## KLiTe in P4/nmm, tetragonal
TDDFT on the F centre (PBE0, in an embedded cluster) results
band-averaged optical absorption energy of the F centre calculated with TD-DFT: 2.13 eV
TDDFT transition energy of the lowest F-center sub-band: 1.99 eV
F-centre absorption band splitting by time-dependent density functional theory: 0.21 eV

## matlockite-type strontium fluorochloride in P4/nmm, tetragonal
TDDFT on the F centre (PBE0, in an embedded cluster) results
band-averaged optical absorption energy of the F centre calculated with TD-DFT: 2.96 eV
TDDFT transition energy of the lowest F-center sub-band: 2.77 eV
F-centre absorption band splitting by time-dependent density functional theory: 0.58 eV

## RbNaS in P4/nmm
TDDFT on the F centre (PBE0, in an embedded cluster) results
band-averaged optical absorption energy of the F centre calculated with TD-DFT: 2.52 eV
TDDFT transition energy of the lowest F-center sub-band: 2.37 eV
F-centre absorption band splitting by time-dependent density functional theory: 0.23 eV